Calculated properties

HSE06@PBE predicts that KCsClI in P4/mmm, no. 123 has a calculated minimum direct band gap of 4.941 eV.

HSE06 gives In4GaAs2P3 in I-4m2, no. 119 a calculated minimum direct band gap of 0.822 eV.

HSE06@PBE predicts that Sn2OH2 in C2/m, no. 12 (+0.75% (010) biaxial strain) has a calculated minimum direct band gap of 0.767 eV.

GW (G0W0@PBE) predicts that thortveitite-type indium digermanate (ε_[010] = +2%, uniaxial) has a calculated minimum direct band gap of 3.585 eV. In the lab, unstrained In2Ge2O7 (C2/m) shows a band gap of 4.43 eV.